Simulation summary

Formula; Symmetry; Functional; Remark; Total magnetic moment per atom [μ_B/atom]
BPrPt3; P4mm, no. 99; DFT (r2SCAN); 4f moments left out; 0.0
LuScRuCu; P4/nmm; DFT (r2SCAN); -; 0.0
AlMg3N3; R3m, no. 160; r2SCANh; -; 0.0
Bi2IO4Tl; P4/mmm, no. 123; r2SCAN+rVV10; -; 0.0